DFT results

| Formula | Case | Theory | ¹³C Fermi contact term a [MHz] | ¹³C anisotropic hyperfine parameter b (A∥ = a + 2b) [MHz] | Voronoi spin population of the atom [electrons] | s-projected spin magnetization within the atom's PAW sphere [electrons] | Site-projected net spin of p character (PAW sphere) [electrons] |
|---|---|---|---|---|---|---|---|
| cubic diamond (C) | O_{C}-Mg_{C} pair, charge -1, spin 1/2, about Cs symmetry, nucleus: C with 4 C at 1.53 to 1.55 Å, 2.32 Å from the atom with the most spin, mean of 2 alike | HSE06 | 44.1 | 4.91 | 0.041 | 0.006 | 0.023 |